DFT results

Task: estimate the r²SCAN ΔSCF on r²SCAN+rVV10 geometries result for a Se atom (bonded to 2 H, and to Ti of the surface) of intact adsorbed H2Se on pristine (001) facet of C54-type TiSi₂ (surface coverage 0.64 nm⁻²) (remark: not checked against measurements; the thin slab distorts; the surface is metastable, as it has a lower form; at best metastable, as a reacted form is lower).
Answer: work-function-corrected Se 3d5/2 binding energy shift vs. Se with 2 bonded H neighbours in H₂Se vapour (Φ of the adsorbate-free surface added) -2.16 eV, Se 3d5/2 binding-energy shift excluding final-state relaxation, with the pre-adsorption surface work function added (reference: Se bonded to 2 H in gas-phase H₂Se) 1.13 eV and final-state (FS) term of the Se 3d5/2 CLS (ref. Se bound to 2 H in H₂Se gas, adsorbate-free surface WF added) -3.29 eV